First-principles data

* Ti$_{4}$CO$_{5}$ (P-1), neutral titanium monovacancy (V$_{Ti}$) (next to 2 C and 4 O), 30-atom cell, μ$_{i}$ = μ$_{i}$(pure element): DFT (r2SCAN) defect formation energy 4.13 eV